Simulation summary

PBEsol gives Ga4NP2Sb in P3m1 a ΔEf of -0.1 eV per atom. PET-OMat-S (machine-learned potential) predicts that La2ScGe2 in P4/mbm has a ΔEf of -0.8 eV per atom.